Computed values

We ran ωB97X-D3(BJ) on the reactant complex for gas-phase abstraction from CoH(PF3)4 by atomic chlorine to give Co(PF3)4 and HCl (2S+1 = 2) and found that its S_rel (298 K, 1 bar, separated reactants as zero) is -107.0 J/(mol K), its Co···Cl separation in the additional bonding contact between the reactants is 2.52 Å, its Mayer bond order of the additional Co–Cl bond between the two reactants is 0.54, its P···Cl separation in the additional bonding contact between the reactants is 2.87 Å, its Mayer bond order of the additional P–Cl bond between the two reactants is 0.16 and its Hirshfeld charge of the first reactant fragment is 0.30 e.
We ran ωB97X-D3(BJ) on the reactant complex of the gas-phase ligand exchange Rh(CH2CHCH2)3 + Zn(C2H5)2 → Rh(CH2CHCH2)2(C2H5) + Zn(CH2CHCH2)(C2H5) (singlet) and found that its S_rel (298 K, 1 bar, separated reactants as zero) is -196.8 J/(mol K) and its Hirshfeld charge of the first reactant fragment is 0.14 e.
When the entrance-channel complex of the gas-phase ZrF4 + GeH3 → ZrF3 + GeH3F abstraction (2S+1 = 2) is calculated with ωB97X-D3(BJ), the S_rel (298 K, 1 bar, separated reactants as zero) is -117.1 J/(mol K), the Zr···Ge separation in the additional bonding contact between the reactants is 3.22 Å, the Mayer bond order of the additional Zr–Ge bond between the two reactants is 0.20, the Hirshfeld charge of the first reactant fragment is -0.16 e and the sum of atomic spin populations over the first reactant is 0.22.
When the entrance-channel complex of gas-phase protonolysis, RuOF4 + (CH3)2NNH2 → RuO(CH3N(CH3)NH)F3 + HF (multiplicity: singlet) is calculated with ωB97X-D3(BJ), the S_rel (298 K, 1 bar, separated reactants as zero) is -185.5 J/(mol K) and the Hirshfeld charge of the first reactant fragment is -0.33 e.
We ran ωB97X-D3(BJ) on the product complex of the gas-phase protolysis InCp + CH3SH → In(CH3S) + CpH (multiplicity: singlet) and found that its S_rel (298 K, 1 bar, separated reactants as zero) is -122.2 J/(mol K) and its Hirshfeld charge of the first reactant fragment is 0.23 e.
We ran ωB97X-D3(BJ) on an intermediate of the gas-phase protolysis Pt(CH3)3Cp + HBr → Pt(CH3)2CpBr + CH4 (2S + 1 = 1, sole reacting bonds: old Pt-C, new H-C) and found that its S_rel (298 K, 1 bar, separated reactants as zero) is -139.9 J/(mol K), its Pt···H separation in the additional bonding contact between the reactants is 1.90 Å, its Mayer bond order of the additional Pt–H bond between the two reactants is 0.19 and its Hirshfeld charge of the first reactant fragment is 0.62 e.
We ran ωB97X-D3(BJ) on the exit-channel complex of the gas-phase protolysis Nb(N(CH3)2)5 + N2H4 ⟶ Nb(N(CH3)2)4(NH2NH) + HN(CH3)2 (multiplicity: singlet) and found that its S_rel (298 K, 1 bar, separated reactants as zero) is -184.1 J/(mol K) and its Hirshfeld charge of the first reactant fragment is 0.04 e.
We ran ωB97X-D3(BJ) on a ligand-exchange intermediate for TiH3I(g) + BH3(g) → TiH4(g) + BH2I(g) (in the singlet state, with the new bonds and those yet to be cleaved) and found that its S_rel (298 K, 1 bar, separated reactants as zero) is -144.6 J/(mol K), its Ti···B separation in the additional bonding contact between the reactants is 2.26 Å, its Mayer bond order of the additional Ti–B bond between the two reactants is 0.36, its Ti···H separation in the additional bonding contact between the reactants is 1.98 Å, its Mayer bond order of the additional Ti–H bond between the two reactants is 0.25 and its Hirshfeld charge of the first reactant fragment is 0.11 e.
We ran ωB97X-D3(BJ) on the reactant complex of the gas-phase abstraction Co(tmeda)Cl2 + CH3 → Co(CH3N(CH2)CH2CH2N(CH3)CH3)Cl2 + CH4 (triplet; tmeda: tetramethylethylenediamine) (remark: spin-contaminated) and found that its S_rel (298 K, 1 bar, separated reactants as zero) is -167.2 J/(mol K), its Co···C separation in the additional bonding contact between the reactants is 1.99 Å, its Mayer bond order of the additional Co–C bond between the two reactants is 0.88, its Hirshfeld charge of the first reactant fragment is 0.02 e and its sum of atomic spin populations over the first reactant is 2.33.
When a ligand-exchange intermediate for HfI4(g) + Al(C2H5)3(g) → Hf(C2H5)I3(g) + Al(C2H5)2I(g) (in the singlet state, with the new bonds and those yet to be cleaved) is calculated with ωB97X-D3(BJ), the S_rel (298 K, 1 bar, separated reactants as zero) is -207.9 J/(mol K), the Hf···Al separation in the additional bonding contact between the reactants is 2.76 Å, the Mayer bond order of the additional Hf–Al bond between the two reactants is 0.14, the Hf···C separation in the additional bonding contact between the reactants is 2.57 Å, the Mayer bond order of the additional Hf–C bond between the two reactants is 0.43 and the Hirshfeld charge of the first reactant fragment is -0.08 e.
When the product complex for the gas-phase abstraction reaction Si(OCH3)4 + O → Si(OCH2)(OCH3)3 + OH (multiplicity = 3) is calculated with ωB97X-D3(BJ), the S_rel (298 K, 1 bar, separated reactants as zero) is -88.4 J/(mol K), the Hirshfeld charge of the first reactant fragment is 0.19 e and the sum of atomic spin populations over the first reactant is 1.02.
When the product complex of the gas-phase protolysis MoH(O)2I + H2 → MoH2(O)2 + HI (singlet) is calculated with ωB97X-D3(BJ), the S_rel (298 K, 1 bar, separated reactants as zero) is -113.0 J/(mol K) and the Hirshfeld charge of the first reactant fragment is 0.03 e.
When the reactant complex of the gas-phase protolysis Cu(dmap)2 + HN(CH3)2 → Cu(N(CH3)2)(dmap) + Hdmap (doublet; Hdmap: 1-dimethylamino-2-propanol, dmap: 1-dimethylamino-2-propoxide) is calculated with ωB97X-D3(BJ), the S_rel (298 K, 1 bar, separated reactants as zero) is -169.6 J/(mol K), the Hirshfeld charge of the first reactant fragment is -0.10 e and the sum of atomic spin populations over the first reactant is 0.98.
We ran ωB97X-D3(BJ) on the reactant complex of the gas-phase oxidative addition Ru(dmbd)(CO)2 + HBr → RuH(dmbd)Br(CO)2 (singlet; dmbd: 2,3-dimethylbutadiene) and found that its S_rel (298 K, 1 bar, separated reactants as zero) is -140.1 J/(mol K) and its Hirshfeld charge of the first reactant fragment is -0.18 e.
When the reactant complex of the gas-phase reaction MoO2Br2 + Si(OH)3(Si(OH)3) → MoO2(Si(OH)3)Br + SiBr(OH)3 (singlet; second reactant: a molecular model of an oxygen vacancy, which is an Si-Si bond; surface modeled: silica) is calculated with ωB97X-D3(BJ), the S_rel (298 K, 1 bar, separated reactants as zero) is -203.0 J/(mol K), the Mo···O separation in the additional bonding contact between the reactants is 2.37 Å, the Mayer bond order of the additional Mo–O bond between the two reactants is 0.24 and the Hirshfeld charge of the first reactant fragment is -0.15 e.
We ran ωB97X-D3(BJ) on a ligand-exchange intermediate for HfF4(g) + SnCl4(g) → HfClF3(g) + SnCl3F(g) (in the singlet state, with the new bonds and those yet to be cleaved) and found that its S_rel (298 K, 1 bar, separated reactants as zero) is -136.3 J/(mol K) and its Hirshfeld charge of the first reactant fragment is -0.10 e.